1. (100)-oriented Sc₂NiIrAl₄ surface in Amm2, terminated by a half layer of Al over Al and ScIr: DFT-r2SCAN electron work function 4.08 eV
2. Ca2Au in Pnma, (001) surface, ending in Ca over Au, Ca and Ca: DFT-r2SCAN electron work function 2.84 eV